* Cu₂Ca₃O₄Cl₂ [I4/mmm], neutral missing O atom, supercell size: 44 atoms: r2SCAN+D4 density of states within about 0.4 eV of the Fermi energy 0.123 states/eV per atom
* NbTaCN [R3m], neutral missing C atom, supercell size: 28 atoms: rev-vdW-DF2 density of states within about 0.4 eV of the Fermi energy 0.354 states/eV per atom
* ordered Hf₀.₅Ti₀.₅N [P6̄m2], W on the Ti site, 1 of 9 replaced: r2SCAN density of states within about 0.4 eV of the Fermi energy 0.299 states/eV per atom
* BiSb3 [R3m], Ge substituting for Sb (next to 6 Sb), 1 in 21: PBEsol density of states within about 0.4 eV of the Fermi energy 0.239 states/eV per atom
* AlCu [P4/mmm]: PBEsol density of states within about 0.4 eV of the Fermi energy 0.303 states/eV per atom, direction-averaged Drude plasma frequency 8.046 eV, Drude plasma frequency for light polarized in the basal plane 7.468 eV, ω_p ∥ c 9.093 eV, directionally averaged resistivity–mean free path product 8.206 10⁻¹⁶ Ω m², in-plane ρλ product 9.430 10⁻¹⁶ Ω m²
* InHfC₂ [P2/m]: PBEsol density of states within about 0.4 eV of the Fermi energy 0.434 states/eV per atom
* WZrC [P3m1], Ti on the Zr site, 1 of 9 replaced: PBEsol density of states within about 0.4 eV of the Fermi energy 0.568 states/eV per atom
* Sc5Si3 [P63/mcm], Ti substituting for Sc (8-fold site), 5% Ti: PBEsol (remark: doubtful: the average over energy may be far from the value at the Fermi level itself, and can even change the other way) density of states within about 0.4 eV of the Fermi energy 0.744 states/eV per atom
* C11b Cr2Al [I4/mmm], Si substituting for Al, 11.1% Si: AM05 density of states within about 0.4 eV of the Fermi energy 0.763 states/eV per atom
* Pb₂SnCo₃Th₃ [Amm2]: r2SCAN density of states within about 0.4 eV of the Fermi energy 0.439 states/eV per atom, energy relative to the composition-weighted average of ThCoSn and ThCoPb in their P6̄2m forms -5.235 meV atom⁻¹
* NbSi3C4 [P3m1], neutral Si vacancy (site 3 of 3), 32-atom cell: r2SCAN density of states within about 0.4 eV of the Fermi energy 0.261 states/eV per atom
* TiAg [P4/nmm]: LDA density of states within about 0.4 eV of the Fermi energy 0.552 states/eV per atom
* TiMoN2 [C2/m], V substituting for Mo (site 3 of 3), 1 in 8: PBEsol density of states within about 0.4 eV of the Fermi energy 0.382 states/eV per atom
* WTaS₄ [P6̄m2], Br on the S site (next to 3 Ta), 1 of 16 replaced: PBE+D3(BJ) density of states within about 0.4 eV of the Fermi energy 0.245 states/eV per atom
* Pd₅PtSi₃ [Amm2], neutral Pd antisite on the Si site (next to 8 Pd and 1 Pt), supercell size: 36 atoms: r2SCAN density of states within about 0.4 eV of the Fermi energy 0.317 states/eV per atom
* NbWS4 [P-6m2], Sb substituting for S (next to 3 W), 1 in 16: GFN1-xTB (tight binding) density of states within about 0.4 eV of the Fermi energy 0.595 states/eV per atom
* MoHfN₂ [P6̄m2], neutral missing Hf atom, supercell size: 32 atoms: PBE density of states within about 0.4 eV of the Fermi energy 0.522 states/eV per atom
* TaWS2Se2 [P3m1], Sc substituting for Ta, 1 in 4: rSCAN density of states within about 0.4 eV of the Fermi energy 0.225 states/eV per atom
* Sr₂SbVO₆ [Fm3̄m]: PBEsol (remark: doubtful) density of states within about 0.4 eV of the Fermi energy 0.368 states/eV per atom, degree of spin polarisation around E_F 98.11 %
* Al₂Ta₃Zr₃C₄ [P3̄m1], neutral missing Zr atom (6-fold site), supercell size: 36 atoms: PBEsol density of states within about 0.4 eV of the Fermi energy 0.327 states/eV per atom
* TiCu₄P₂As₂ [P4/mmm], neutral missing P atom (8-fold site), supercell size: 36 atoms: optB88-vdW density of states within about 0.4 eV of the Fermi energy 0.431 states/eV per atom
* CuS2 [Pa-3]: PBE+D3 density of states within about 0.4 eV of the Fermi energy 0.472 states/eV per atom
* Pd₆GeSi₂ [P3]: PBE density of states within about 0.4 eV of the Fermi energy 0.226 states/eV per atom
* NiSbTe₄ [P2/m], neutral missing Ni atom, supercell size: 24 atoms: PBE density of states within about 0.4 eV of the Fermi energy 0.608 states/eV per atom
* L12 PtNi₃, neutral C interstitial, supercell size: 32 atoms: r2SCAN density of states within about 0.4 eV of the Fermi energy 1.144 states/eV per atom, degree of spin polarisation around E_F -65.01 %, net μ_spin per cell 19.41 Bohr magnetons, largest atomic spin magnetic moment 0.870 Bohr magnetons
* BiRh₂ [Fm3̄m], neutral Rh self-interstitial, supercell size: 24 atoms: r2SCAN density of states within about 0.4 eV of the Fermi energy 0.491 states/eV per atom
* NiMnGe [P6₃/mmc], Al on the Ge site, 25% Al-doped, at a (0001) biaxial strain of -2% (ordered structure's axes): RPBE density of states within about 0.4 eV of the Fermi energy 0.665 states/eV per atom, degree of spin polarisation around E_F -21.81 %, net μ_spin per cell 12.06 Bohr magnetons, largest atomic spin magnetic moment 2.988 Bohr magnetons
* ordered InP₀.₅Sb₀.₅ [P3m1]: PBEsol density of states within about 0.4 eV of the Fermi energy 0.075 states/eV per atom
* ordered Sn₀.₂₅Si₁.₂₅Ge₀.₅C [P3m1]: PBE+D3 density of states within about 0.4 eV of the Fermi energy 0.182 states/eV per atom
* PbGa₁₉Pd₄ [P4/m]: PBEsol (remark: doubtful) density of states within about 0.4 eV of the Fermi energy 0.262 states/eV per atom
* molybdenum mononitride [P6₃/mmc], neutral missing Mo atom (site 1 of 2), supercell size: 32 atoms: PBE density of states within about 0.4 eV of the Fermi energy 0.375 states/eV per atom
* CrB-type CaSi [Cmcm], Ga substituting for Si, 12.5% Ga: PBE density of states within about 0.4 eV of the Fermi energy 0.392 states/eV per atom